compound & case & method & remark & transition-state energy relative to the separately adsorbed reactants [eV] \\
\hline
the reaction Mo(EtCp)* + H* → Mo* + EtCpH* on Mo(110) & EtCpH: 1-ethylcyclopentadiene & RPBE//rev-vdW-DF2 & the saddle is only one stage's, and another may be higher; DFT didn't follow the whole path & 1.70 \\
cyclo[C(C(CH₂)(CH₃))CHCHC(CH₃)CHCH]* + O* → cyclo[C(C(CH₂)₂)CHCHC(CH₃)CHCH]* + OH* on Ru(10-15) & - & RPBE//rev-vdW-DF2 & - & 1.76 \\
reaction Rh(C2H4)2(acac)* + H* → Rh(C2H4)2* + Hacac* on Rh(211) & Hacac: acetylacetone (enol), acac: acetylacetonate & RPBE//rev-vdW-DF2 & only an estimate, as no saddle converged & 1.33 \\
reaction Ir(Cp)* + O* → Ir(cyclo[CCHCHCHCH])* + OH* on Ir(111) & - & r2SCAN+rVV10//rev-vdW-DF2 & the same calculation in rev-vdW-DF2 missed its lab check & 1.95 \\